DFT results

DFT-HSE06 predicts that the N_O–Ca_Al complex in alpha-Al2O3 (R-3c, rhombohedral) (charge +1, spin 1/2, about C1 symmetry, nucleus: Al with 6 O at 1.83 to 2.01 Å, 2.63 Å from the atom with the most spin) (remark: this charge is never the stable one; the isotropic part lacks core polarization) has an isotropic ²⁷Al HFCC of 16.2 MHz and a ²⁷Al dipolar hyperfine coupling b (A_∥ = a_iso + 2b) of 1.70 MHz.